type-II clathrate silicon by DFT-r2SCAN -> vib. free energy (50 K) 61 meV per atom, vib. free energy (100 K) 60 meV per atom, vib. free energy (200 K) 51 meV per atom, vib. free energy (298 K) 36 meV per atom, vib. free energy (600 K) -51 meV per atom, vib. free energy (1000 K) -221 meV per atom
tetragonal Ca3Cu2O4Br2 in I4/mmm, tetragonal by r2SCAN+rVV10 -> computed VBM–CBM gap 0.50 eV
Rb4SnO4 in P-1 by DFT-r2SCAN -> isochoric specific heat capacity (298 K) 0.381 J/g·K
tetragonal Cu2GaBSe4 in I-4, tetragonal by DFT-HSE06 -> high-frequency dielectric constant ε∞ 7.76, refractive index 2.79, birefringence Δn 0.013, sub-bandgap reflectance 0.222, electronic polarizability volume 25.5 Å³ per formula unit
trigonal YHf2N3 in P-3m1, trigonal by DFT-r2SCAN -> Drude plasma frequency in the a direction 6.8 eV, c-axis plasma frequency 6.8 eV
pyrochlore neodymium ruthenate by DFT-r2SCAN -> one-dimensional rms displacement of Nd atoms at 298 K 0.080 Å, one-dimensional rms displacement of Ru atoms at 298 K 0.054 Å, one-dimensional rms displacement of O atoms at 298 K 0.073 Å
orthorhombic BaLu2O4 in Pnma, orthorhombic by DFT-r2SCAN -> mass-specific heat capacity at 300 K 0.273 J/g·K
LaVN3 in P1 by DFT-r2SCAN (remark: signs depend on the cell's orientation) -> electro-optic coefficient r23 0.88 pm/V, electro-optic coefficient r41 0.27 pm/V, electro-optic coefficient r52 0.26 pm/V, electro-optic coefficient r63 -0.06 pm/V, electro-optic coefficient r21 -0.06 pm/V, electro-optic coefficient r62 0.05 pm/V
orthorhombic BiMnSe2Br in Pnma, orthorhombic, T = 300 K by r2SCAN+rVV10 -> median mean free path (MFP) of heat-conducting phonons 14 nm, median phonon group velocity (heat-carrying modes) 1.4 km s⁻¹, median τph (heat carriers) 11 ps
rhombohedral cobalt orthogermanate in R-3m, rhombohedral by r2SCAN+U -> dν/dP of the highest-wavenumber mode 5.0 cm-1/GPa, Grueneisen coefficient of the highest-lying vibrational mode 1.32, smallest Gruneisen parameter of phonon modes at 50 cm-1 and above 0.06, bulk modulus B 196 GPa; vs measured: Co2GeO4 (Fd-3m): bulk modulus = 192 GPa
monoclinic BaAl2TeO6 in C2/c, monoclinic, T = 600 K by DFT-r2SCAN -> frequency at 50% cumulative lattice thermal conductivity 55 cm-1, frequency at 90% cumulative lattice thermal conductivity 323 cm-1
orthorhombic calcium indate in Pnma, orthorhombic by DFT-r2SCAN -> isochoric specific heat capacity (298 K) 0.426 J/g·K